DFT results

trigonal ScHf₂B₆ in P-31m, Zr dopant on a Hf site, sublattice concentration 1/12
functional: PET-MAD-S 1.6 (machine-learned potential)
substitution energy: 0.04 eV